Simulation summary

compound & symmetry & method & calculated VBM–CBM gap [eV] & experimental value \\
\hline
cubic BaSnO$_3$ & - & HSE06 & 2.51 & band gap 3.1 eV (perovskite) \\
LuCrSe$_3$ & R3c, #161 & r2SCAN+rVV10 & 0.34 & - \\
WMn$_2$B$_4$ & Immm, #71 & r2SCAN & 0.00 & - \\
Y$_2$NbRu$_3$ & P4/mmm, #123 & r2SCAN & 0.00 & - \\
KNa2Sb & Fm-3m & HSE06 & 1.41 & band gap 1.0 eV (cubic, AlCu2Mn type, p-type) \\
Tl2AcAuTe3 & R3m & HSE06 & 0.39 & - \\
perovskite KMgF$_3$ & Pm$\bar{3}$m, #221 & HSE06 & 9.61 & - \\
HfZr2Sb3 & Cmcm & r2SCAN & 0.00 & - \\
K$_6$(B$_3$O$_6$)(N$_3$)$_3$ & R32, #155 & HSE06 & 5.38 & - \\
NiTeO$_4$ & Cmmm, #65 & r2SCAN+rVV10 & 0.72 & - \\
BaSeS & Cc & G0W0 with spin-orbit coupling & 2.76 & - \\
Cs$_2$RbYF$_6$ & Fm$\bar{3}$m, #225 & TASK & 10.13 & - \\